Calculations on SrCuAu4Zn2 (space group R-3m) with DFT-r2SCAN yield a strontium 4d density of states at the Fermi energy per eV per strontium atom of 0.47, a copper 3d density of states at the Fermi energy per eV per copper atom of 0.091, a gold 5d density of states at the Fermi energy per eV per gold atom of 0.060 and a zinc 3d density of states at the Fermi energy per eV per zinc atom of 0.006. Calculations on Pt4Zn7Ga (space group P-1) with DFT-r2SCAN yield a N(EF) of 0.26 per eV per atom.